First-principles data

crystal	symmetry	system	theory	result
monoclinic ordered CdSe₀.₂₅Te₀.₇₅	Cm, monoclinic	-	DFT (PBE)	volume 34.3 Å³ per atom
ZrTiO4	Pmma	-1.5% uniaxial strain along [010]	DFT (PBEsol)	mean electron mass 0.72 electron masses